{"compound": "InGaZnO₄ in a low-density amorphous state at 5.24 g/cm³", "system": "O atom (bonded to 1 In, 1 Ga and 1 Zn; 3.19 Å from the defect) at an O vacancy holding one H (charge -1; as H on metal; the missing O was bonded to 1 Ga and 2 Zn; nearest metals Zn at 1.3 Å, Zn at 1.6 Å, Ga at 1.7 Å, In at 3.1 Å and Zn at 3.5 Å)", "method": "LAK on r²SCAN geometries", "remark": "such values missed their lab check; a learned potential made the glass; metals trap two of the electrons, and in HSE06 such forms are almost never as stable as charge +1", "oxygen-17 quadrupolar coupling C_Q [MHz]": 4.58}
{"compound": "the reaction TiF* → Ti* + F* on Si-terminated C54-TiSi2(111) precovered with 8.8 Si per nm²", "system": "1.36 nm² cell", "method": "harmonic transition-state theory on RPBE//rev-vdW-DF2", "remark": "the surface itself rearranges; no saddle was found on the path", "decadic logarithm of the forward rate coefficient in s⁻¹ at 200 °C": 2.1, "decadic logarithm of the forward rate coefficient in s⁻¹ at 300 °C": 4.1, "decadic logarithm of the forward rate coefficient in s⁻¹ at 400 °C": 5.4, "log10 of the reverse rate coefficient in s⁻¹ per surface site at 300 °C, for unit coverages of the reacting species": 11.1}
{"compound": "monoclinic hafnium oxide", "system": "substitutional Se on the O site, on the O site with 3 Hf neighbours at a mean 2.08 Å, net spin 0 μB at charge +4 and 1 μB at charge +3, in a metastable form at charge +4", "method": "r²SCAN + one-dimensional multiphonon theory with HSE06 coupling", "remark": "it has rearranged away from the named sites; one charge is never the lowest (negative U); the host also self-traps holes; the repulsion is overstated; such values missed their lab check badly, and real capture can be far faster", "hole capture cross-section σp at 300 K via direct multiphonon emission, defect charge q = +3 before capture [cm²]": 2.6e-23}
{"compound": "amorphous In-Ga oxide (In:Ga = 1:1)", "system": "12 O atoms (those within 4 Å of the defect) at an O vacancy (charge +2; the missing O was bonded to 1 In and 2 Ga; nearest metals In at 2.1 Å, Ga at 2.2 Å, Ga at 2.3 Å, Ga at 2.7 Å and Ga at 3.2 Å)", "method": "r²SCAN", "remark": "not checked against measurements; a learned potential made the glass; includes a lasting rearrangement of the glass; without the cell's charged background, about 0.2 eV higher per unit of positive charge", "average initial-state O 1s BE shift vs. the same atoms in the defect-free cell [eV]": 0.01}
{"compound": "aqueous cleavage of the Si-O bond of Si-OH at a corner of the cube Si8O12, whose other corners bear H (a cluster model of SiO2) by HF", "system": "3 further explicit waters, etchant at 1 mol/L, associative path", "method": "PBE0-D3(BJ)/SMD//B3LYP-D4", "remark": "this method missed its lab check; in ωB97M-V/SMD it lies below a neighboring minimum, so is no barrier from that side", "ΔG‡(TS1) vs. separated reactants (Si–F formation + H transfer, 25 °C) [kJ/mol]": 41.7}
{"compound": "(101) surface of α-cristobalite SiO₂ with a single-silanol density of 4.9 nm⁻²", "system": "Cl atom (in ClMoO2; bonded to Mo) of the adsorbed product of the step O-SiMe3* + MoO2Cl2 → O-MoO2Cl* + SiMe3Cl (earlier: SiMe3(NMe2) binds at O-H and loses NMe2 as HNMe2), coverage 0.61 per nm²", "method": "r²SCAN on r²SCAN+rVV10 geometries", "remark": "the product may have lower forms", "Bader charge on Cl in the ground state [e]": -0.50, "Bader charge on Cl in the core-hole state, including the charge of the hole [e]": 0.14, "adsorbate Bader electron gain in the core-hole state (overstates charge transfer)": 0.19}
{"compound": "the gas-phase dissociative electron attachment e⁻ + FeCpEt(CO) → FeCp(CO)⁻ + C2H5", "method": "r²SCAN-D4//ωB97X-D3(BJ)", "remark": "not checked against measurements; a ground state's spin is unsure", "minimum energy thermochemically required for the reaction at 0 K [eV]": 1.07}
{"compound": "ordered Hf₀.₅Zr₀.₅O₂", "space_group": "No. 7", "system": "O vacancy defect next to a H interstitial defect, polar orthorhombic phase, Hf and Zr in alternate (001) planes, charge -3, at a 3-fold site of O, C1 symmetry", "method": "PBEsol at r²SCAN's lattice", "shortest defect bond length d_H-Zr from a single-k-point calculation in the 96-site supercell [Å]": 1.980}
{"compound": "the gas-phase reaction Hf(NH2)(OMe)3 → Hf(OMe)3 + NH2", "method": "a collision-limit estimate on r²SCAN-D4//PBE0-D3(BJ)", "remark": "not checked against measurements", "maximum possible log10 k∞ at 200 °C, k∞ in s⁻¹": -25.8, "maximum possible log10 k∞ at 300 °C, k∞ in s⁻¹": -18.0, "maximum possible log10 k∞ at 400 °C, k∞ in s⁻¹": -12.5}
{"compound": "molybdenum", "space_group": "No. 229", "system": "rhodium on the molybdenum sublattice at the γus configuration for (112) slip by 1/2[111̄]", "method": "r²SCAN", "Bader charge of Rh at the site nearest the fault plane [e]": -0.94, "nearest-neighbor distance of Rh on the site nearest the fault plane [Å]": 2.638, "QTAIM charge of Rh at a site remote from the fault [e]": -0.96, "nearest-neighbor distance of Rh far from the fault [Å]": 2.761, "ΔV_rel at a site remote from the fault plane [Å³]": -1.6}
{"compound": "clean TiN(100) surface", "system": "etch step *Ti + *NH2 + HF(g) → *Ti-F + NH3(g) (HF turning NH2 into NH3; once the site has reacted with 2 HF), 1.16 nm² cell", "method": "RPBE//r²SCAN+rVV10", "remark": "not checked against measurements; a barrierless path may exist; a higher saddle may lie on the way; its electronic state is in doubt; the saddle covers only a later part of the step; the saddle covers only part of the step", "reverse activation energy from the adsorbed products [eV]": 0.21}
{"compound": "HBr on Al-terminated γ-TiAl(110)", "method": "rev-vdW-DF2", "bromine–hydrogen bond length in the adsorbate [Å]": 1.49}
{"compound": "cyclo[C(CC)CHCHCHCHCH](ads) + O(ads) → cyclo[C(CC)CCHCHCHCH](ads) + OH(ads) on Ru(101̄5)", "method": "optB88-vdW//rev-vdW-DF2", "remark": "not checked against measurements", "ΔEr (each adsorbed species calculated separately) [eV]": 0.43}
{"compound": "reaction of the OH⁻ anion with Ga(OH)₂(H₂O)–PH₂ (model compound for GaP) that cleaves the Ga–P linkage in water", "system": "6 further explicit waters, etchant at 1 mol/L, hydrolysis", "method": "r²SCAN-D4/SMD//B3LYP-D4", "remark": "this method missed its lab check; includes the metal's uptake of water; the metal may hold too few waters", "ΔG(separated reactants → reactant complex) at 25 °C [kJ/mol]": -62.7, "Gibbs energy of the first transition state relative to the separated reactants (Ga-P breaks, 25 °C) [kJ/mol]": 20.1, "Gibbs energy of the intermediate relative to the separated reactants (with the bond broken and no new group other than water on the metal, 25 °C) [kJ/mol]": 10.0, "ΔGPC relative to isolated reactants (T = 25 °C) [kJ/mol]": -63.2}
{"compound": "reaction Si2Cl6* → 2 SiCl3* on Si-terminated NbSi2(10-12) precovered with 3.9 CH3O per nm²", "system": "1.53 nm² cell", "method": "harmonic transition-state theory on rev-vdW-DF2", "remark": "this method missed its lab check on clean surfaces' barriers; the surface itself rearranges; the layer rearranges into a higher form than its reference, and a lower one may exist; only an estimate, as no saddle converged; may be too fast, as any rise to the separated fragments isn't counted", "log10 of the reactive sticking coefficient at 300 °C, neglecting site blocking by the layer": -5.2}
{"compound": "amorphous In-Zn oxide (In:Zn = 1:1)", "system": "In atom (bonded to 5 O; to 6 O without the defect; 2.69 Å from the defect) at an O vacancy (charge 0; the missing O was bonded to 3 In and 1 Zn; nearest metals Zn at 1.8 Å, In at 2.0 Å, In at 2.5 Å, In at 2.7 Å and Zn at 2.8 Å)", "method": "r²SCAN", "remark": "such values missed their lab check, which had only other elements; a learned potential made the glass; the sign means little, as η is near 1", "¹¹⁵In NMR quadrupolar coupling parameter C_Q [MHz]": 214, "asymmetry parameter η of the electric field gradient tensor": 0.92}